DFT results

[rev-vdW-DF2] OH-terminated α-Al2O3(0001) with 15.3 bridging OH nm⁻², band of the Hf-O stretch of O bonded to two Al and Hf (mixed with the Al-O stretch of O bonded to two Al and Hf; one mode per cell) at the reacting site before the step O-H* + O-HfCl3* → (O)2HfCl2* + HCl (earlier: HfCl4 binds at O-H and loses Cl as HCl), 1.4 nm² cell (remark: such values missed their lab check in r2SCAN+rVV10): harmonic vibrational frequency = 734 cm^-1
[GGA-PBEsol] α-cristobalite SiO2(101) slab bearing 4.9 single silanols (≡Si-OH) per square nanometer of surface, band of the rock of CH3 bonded to O (6 modes per cell) at the reacting site after the step Hf-O-H* + Ti(OMe)4 → Hf-O-Ti(OMe)3* + MeOH (earlier: HfCl4 binds at O-H and loses Cl as HCl, then H2O replaces the grafted group's Cl with OH, releasing HCl (three times)), 1.6 nm² cell (remark: such values missed their lab check in r2SCAN+rVV10; the product may have lower forms): mean harmonic wavenumber weighted by IR intensity = 1117 cm^-1
[GGA-PBEsol] pristine Rh(111) slab, band of the bend of CH bonded to two C and Rh (mixed with the C-C stretch of CH bonded to two C and Rh; the highest in wavenumber of 6 such; 2 modes per cell) at the reacting site before the step C5H5* + H* → CpH (earlier: CpH dissociates at a bond to H), 1.0 nm² cell (remark: such values missed their lab check in r2SCAN+rVV10): mean harmonic wavenumber weighted by IR intensity = 1327 cm^-1
[r²SCAN] ferroelectric orthorhombic HfO2, C_O center, charge +2, at a 4-fold site of O, C1 symmetry, local vibrational mode: the highest of 2, mainly a stretch of O-C (remark: its lab check passed, but had no case like this): harmonic frequency = 865 cm^-1, ω_harm (¹²C → ¹³C at the defect's C) = 846 cm^-1, harmonic wavenumber after ¹⁶O → ¹⁸O isotopic substitution of one oxygen atom 1.48 Å from the defect's carbon = 850 cm^-1
[RPBE at r2SCAN's lattice] hexagonal La2O3 [P-3m1], Al_La–N_O pair, charge -1, at a 4-fold site of O, C1 but nearly Cs symmetry, local vibrational mode: the 3rd highest of 4 (remark: its lab check passed, but had no case like this): harmonic frequency = 608 cm^-1
[rev-vdW-DF2] Si(100)-(2×1), with one H on each dimer atom, band of the skeletal bend at C bonded to two C and Si (mixed with the skeletal bend at CH bonded to two C; one mode per cell) at the reacting site after the step Si-H* + SiPh(OMe)3 → Si-SiPh(OMe)2* + MeOH, 1.2 nm² cell (remark: the product may have lower forms): harmonic vibrational frequency = 441 cm^-1
[GGA-PBEsol] Ge(100)-(2×1) surface made up of H–Ge–Ge–SH dimers with all SH groups on one side of the row, band of the torsion of SH bonded to Ge (one mode per cell) at the reacting site after the step S-H* + SiMe3(NMe2) → S-SiMe3* + HNMe2, 1.3 nm² cell (remark: the product may have lower forms): harmonic vibrational frequency = 399 cm^-1
[rev-vdW-DF2] bare Ru(0001), band of the rock of CH3 bonded to N (the 2nd highest in wavenumber of 3 such; one mode per cell) at the reacting site after the step SiMe3* → SiMe2* + Me* (earlier: SiMe3(NMe2) dissociates at its bond to NMe2), 1.0 nm² cell (remark: such values missed their lab check in r2SCAN+rVV10; the product may have lower forms): harmonic vibrational frequency = 1082 cm^-1
[r2SCAN+rVV10] bare Co(0001), band of the skeletal bend at C bonded to two C, Co and N (mixed with the skeletal bend at CH bonded to two C and Co; the 2nd highest in wavenumber of 3 such; one mode per cell) at the reacting site after the step aniline → NHPh* + H* (aniline dissociates at a bond to H), 0.8 nm² cell (remark: such values missed their lab check in r2SCAN+rVV10; the product may have lower forms): harmonic vibrational frequency = 508 cm^-1, harmonic wavenumber after deuteration (H → D) = 476 cm^-1
[HSE06 at r2SCAN's lattice] zinc-blende InP, C_P–Si_In pair, charge 0, C3v symmetry, local vibrational mode: the highest of 6 found about its light atoms, shared by the defect's Si and C (remark: further local modes may be missing): vibrational wavenumber in the harmonic approximation using a cell with 64 sites and a single k point = 669 cm^-1
[HSE06 at r2SCAN's lattice] wurtzite GaN [P63mc], Mn_Ga–Be_i pair, charge +2, Cs symmetry, local vibrational mode: the 2nd highest of 7: harmonic frequency = 836 cm^-1
[rev-vdW-DF2] pristine Mo(110) slab, band of the symmetric C-H stretch of CH3 bonded to In (one mode per cell) at the reacting site after the step InMe3 → InMe2* + Me*, 1.1 nm² cell (remark: such values missed their lab check in r2SCAN+rVV10; the product may have lower forms): harmonic vibrational frequency = 2951 cm^-1
[HSE06 at r2SCAN's lattice] w-AlN, B_Al–Si_Al pair, charge -1, C1 symmetry, local vibrational mode: the 3rd highest of 4, mostly of atoms other than the defect's Si and B, in a phonon gap (remark: its lab check passed, but had no case like this): harmonic frequency = 596 cm^-1
[r2SCAN+rVV10] a-InGaZnO4 (6.9 OH/nm²), gain peak (mostly the bend of OH bonded to Ga and In) in the infrared difference spectrum (after less before, reacting groups only, field normal to the surface, 20 cm-1 line width) of the step O-MoO2Cl* + H2O → O-MoO2(OH)* + HCl (earlier: MoO2Cl2 binds at O-H and loses Cl as HCl), 1.2 nm² cell (remark: such values missed their lab check in r2SCAN+rVV10; one small patch, and a learned potential made the glass; the product may have lower forms): harmonic vibrational frequency = 1067 cm^-1
[HSE] 2H-WSe2, Cl_Se–V_Se pair, 2H polytype, at the measured lattice, charge +1, C3v symmetry, local vibrational mode: the only one (remark: may lie within the host's longitudinal optical band): harmonic frequency = 334 cm^-1
[r²SCAN] 4H-SiC, B_C–B_Si pair, 4H polytype, charge 0, Cs symmetry, local vibrational mode: the highest of 2, mostly of atoms other than the defect's B and B, in a phonon gap (remark: its lab check passed, but had no case like this): harmonic frequency = 691 cm^-1, harmonic vibrational wavenumber after ¹¹B → ¹⁰B substitution at both B sites of the defect = 693 cm^-1